DFT results

* SrCa3Te2S2 in Cmmm, +0.75% biaxial strain in the (001) plane: HSE06 theoretical smallest direct gap 2.727 eV
* HfV3B8 in P6/mmm: TM density of states within about 0.4 eV of the Fermi level 0.345 states/eV per atom
* ZnTlAsSe in R3m: optB88-vdW lowest optical phonon at the zone centre (negative if imaginary) 48.30 cm⁻¹
* Zn4SnSiO8 in F-43m: rigid-ion Morse (force field) longitudinal speed of sound in a polycrystal 6.062 km/s, transverse speed of sound in a polycrystal 2.918 km/s, elastic Debye temperature 446.4 K
* LiZrRuBi in F-43m: PET-OMAD-S (machine-learned potential) volume 17.2 Å³ per atom
* Sr2Mg3O5 in Immm: r2SCAN (remark: without LO-TO splitting) highest zone-center phonon 605 cm⁻¹
* B27 titanium monosilicide, -0.5% isotropic strain within the (001) plane: BEEF-vdW volume 14.7 Å³ per atom
* Ag2HgSnS2Se2 in Fmm2: LDA lowest optical phonon at the zone centre (negative if imaginary) 19.04 cm⁻¹
* Ir2SbAsSe2 in P21: N12 electron effective mass 0.40 electron masses
* Ca3YAl8 in P3m1: vdW-DF-C09 (remark: doubtful: it includes the strain energy of another functional's geometry) formation energy -0.42 eV per atom
* Ag2CdHfSe2Te2 in Fmm2: r2SCAN hole mass (harmonic mean over directions) 0.662 m_e
* ZnPd5Al4 in P4/mmm: PET-OMat-S (machine-learned potential) bulk modulus 145 GPa
* chalcopyrite zinc silicon nitride, at 10 GPa: CAM-B3LYP theoretical band gap 7.90 eV
* NiCuTe in F-43m: HISS+SOC density of states within about 0.2 eV of the Fermi level 0.364 states/eV per atom, mean Fermi velocity 8.236 10⁵ m/s
* RuNi3 in I4/mmm: PBEsol theoretical band gap 0.00 eV
* La4Al3PtGe4 in C2: optB86b-vdW (remark: doubtful: it includes the strain energy of another functional's geometry) energy of mixing from LaAlGe and LaPtGe in the I41md structure 5.521 meV/atom
* VNb2C2 in Immm: r²SCAN+SOC density of states within about 0.2 eV of the Fermi level 0.441 states/eV per atom
* NaAlAsH in P63mc, +2% uniaxial strain along [11-20]: PET-OMAD-S (machine-learned potential) volume 18.7 Å³ per atom
* VInO3 in R-3: MS-B86bl electron effective mass 0.45 electron masses
* ZrAuIn in P63mc: HSEsol volume 20.3 Å³ per atom
* Rb2PdF2Br2 in Pmm2: PBEsol mean electronic relative permittivity 2.934, long-wavelength refractive index (mean over directions) 1.713
* CdInAsS in R3m: LDA theoretical band gap 0.00 eV
* BaPd2Si in R-3m, on the lattice of BaPd2Ga: r2SCAN phonon-limited resistivity at 300 K 20.8 μΩ cm
* ordered PbS0.6Se0.4 in R-3m, under uniaxial strain of -4.5% in the [0001] direction, other dimensions fixed: SevenNet-l3i5 (machine-learned potential) lowest optical phonon at the zone centre (negative if imaginary) 29.73 cm⁻¹
* NbPt in P4/nmm: HSEsol volume 16.0 Å³ per atom
* Sc2HfAu2 in P-3m1: HSE06 formation energy -0.43 eV per atom
* LuInS2 in P63/mmc, in the ScInS2 lattice: rev-vdW-DF2 theoretical band gap 0.47 eV
* trinickel silicide in I4/mmm: r2SCAN density 8.117 g/cm³, mean distance to the nearest neighbour 2.429 Å, lattice constant a 3.548 Å, lattice constant c 6.637 Å, shortest distance from Ni to another atom 2.429 Å; vs measured: Ni3Si (Cu3Au type, Pm-3m): density = 7.905 g/cm³
* ZrCo2BSi in I4mm: HSE06 density of states within about 0.2 eV of the Fermi level 0.301 states/eV per atom, shear modulus (Hill average) 154.9 GPa, Young's modulus (Hill average) 378.0 GPa, elastic constant C11 410.0 GPa, elastic constant C12 147.4 GPa, elastic constant C13 142.1 GPa
* YZnAsS in R-3m: LDA (remark: doubtful: it includes the strain energy of another functional's geometry) formation energy -1.18 eV per atom
* In4AsP3 in Pm-3m: r²SCAN+D4 volume 21.1 Å³ per atom
* LuY3Ag2 in P4/mmm: PBEsol (remark: without LO-TO splitting) highest zone-center phonon 147 cm⁻¹